Calculated properties

AmCl3(0001) surface (P63/m), 8.2 Å film / PBEsol / magnetic moment: 1.50 μB per atom
TiTaCr4 (F-43m), Zr_Ti center, 1 in 4 / r2SCAN / substitution energy: 0.50 eV
Ti4GaAlN2 (P-6m2), neutral Va_Ti center (site 1 of 2), 32-atom cell / r2SCAN+rVV10 / density of states within about 0.4 eV of the Fermi level: 0.402 states/eV per atom
CdI2-type SiS2 (P-3m1), 2D slab, 1 layer / HSE06+D3 / calculated band gap: 2.31 eV
defect chalcopyrite HgAl2S4, Cd_Al center (site 1 of 2), 1 in 10 / SevenNet-0 (machine-learned potential) / substitution energy: 2.07 eV
CaYCu2Ga4 (Amm2), (110) surface, 8.9 Å film / r2SCAN (remark: doubtful) / density of states within about 0.2 eV of the Fermi level: 0.357 states/eV per atom
Sr5Pd2Sn (Fmmm), neutral Va_Sr center (3-fold site), 32-atom cell / PBEsol / density of states within about 0.4 eV of the Fermi level: 0.514 states/eV per atom
TaPt2 (Immm), neutral Va_Pt center, 27-atom cell, Ta-rich / r2SCAN+SOC / formation energy: 1.24 eV
MnB2TiO6 (R-3) / r2SCAN+rVV10 / largest spin moment on one atom: 4.384 μB
Mo3Ge4Si2 (C2/m), Ga substituting for Ge (next to 3 Ge, 5 Mo and 2 Si), 1 in 12 / HSE06 / density of states within about 0.4 eV of the Fermi level: 0.189 states/eV per atom
CaNb2O6 (C2/m), (010) surface, 5.7 Å film / HSE06 / mean distance to the nearest neighbour: 1.882 Å / distance between the film's outermost nuclei: 4.768 Å / shortest distance between two atoms: 1.742 Å
Cu6InO8 (Fm-3m), Pb_In center, 1 in 4 / HSE06 / substitution energy: 1.88 eV
BaGeAs2(110) surface (I-42d), 15.8 Å film / N12-SX / calculated band gap: 1.08 eV
LiAlSi2O6 (C222), neutral Va_O center (3-fold site), 40-atom cell / DD-r2SCANH / calculated widest gap near the Fermi level: 7.909 eV / calculated gap between filled and empty levels: 7.909 eV
Ge2Si3C2 (R3m) / HISS / density of states within about 0.4 eV of the Fermi level: 0.069 states/eV per atom
YRh4Ga2Al (R-3m), neutral Rh_Ga center, 32-atom cell, from the pure elements / HSE06 (remark: doubtful: it includes the strain energy of another functional's geometry) / formation energy: 1.86 eV
Cd2Zn3S2Te3 (Cm), Ga_Cd center (next to 4 Te), 1 in 6 / SevenNet-0 (machine-learned potential) / substitution energy: -0.09 eV
TiNb3CN3(11-20) surface (R3m), 4.6 Å film / HSE03 / work function: 3.70 eV
PtCu4Ga(11-20) surface (P-3m1), 6.2 Å film / optB88-vdW / density of states within about 0.2 eV of the Fermi level: 0.344 states/eV per atom
CrRh (Cmmm) / r2SCAN+rVV10 / density of states within about 0.2 eV of the Fermi level: 0.967 states/eV per atom / mean Fermi velocity: 2.893 10⁵ m/s
Nb3Co (Pm-3n) / r2SCAN / lattice constant a: 5.058 Å
Ba2Se3(001) surface (P-1), 13.0 Å film / HSE06 / electron affinity: 2.16 eV
CdHg4ZnS6(010) surface (Cm), 6.1 Å film / r2SCAN / surface energy: 0.30 J/m²
RhSn (P-3m1), Cu_Rh center, 1 in 18 / MS-B86bl / density of states within about 0.4 eV of the Fermi level: 0.409 states/eV per atom
Sc3Pt3CuGe2 (P-62m) / r2SCAN / lattice constant a: 6.598 Å / lattice constant c: 3.969 Å / density: 10.31 g/cm³ / mean distance to the nearest neighbour: 2.586 Å / shortest distance between two atoms: 2.539 Å
K2MgZrSe2S2 (P2/m) / r2SCAN / hole mass (harmonic mean over directions): 0.717 m_e / shear modulus (Hill average): 28.08 GPa / Young's modulus (Hill average): 70.11 GPa / energy of mixing from K2MgZrS4 and K2MgZrSe4 in the P2/m structure: 4.079 meV/atom / Poisson's ratio (Hill average): 0.248 / longitudinal speed of sound in a polycrystal: 4.899 km/s
Sc6Te3SeS2(010) surface (C2/m), 5.8 Å film / PBEsol / work function: 3.19 eV
Cr3Si-type Nb3Pt, Cu_Pt center, 1 in 8 / PBEsol+DMFT / largest lasting moment of a d shell in the paramagnet: 0.141 μB / largest instantaneous moment of a d shell: 1.742 μB
B2 PdCu (Pm-3m), Hf_Cu center, 12.5% Hf / r2SCAN / density of states within about 0.4 eV of the Fermi level: 0.270 states/eV per atom
K2Pd3Te4 (Fmmm) / PBEsol / lowest optical phonon at the zone centre (negative if imaginary): 46.60 cm⁻¹
InGaSSe(100) surface (Pmn21), 9.7 Å film / HLE16 / electron affinity: 5.28 eV
Ru3Ir (P63/mmc), Fe substituting for Ru, 1 in 18 / PBEsol / substitution energy: 0.16 eV